Computed values

low-density a-InGaZnO4 (ρ = 5.53 g/cm³), O atom (bonded to 2 Ga and 1 Zn; 3.44 Å from the defect) at an O vacancy (charge +2; the missing O was bonded to 1 In, 1 Ga and 1 Zn; nearest metals Ga at 2.0 Å, Zn at 2.1 Å, In at 2.3 Å, Ga at 2.6 Å and Ga at 3.3 Å)
functional: r2SCAN meta-GGA
remark: not checked against measurements; a learned potential made the glass; includes a lasting rearrangement of the glass; without the cell's charged background, about 0.2 eV higher per unit of positive charge; with the core hole its sign may differ
initial-state O 1s core-level binding energy shift relative to the O average in the defect-free film: 0.25 eV
O 1s binding energy shift without final-state effects, relative to the same atom in the absence of the defect: -0.13 eV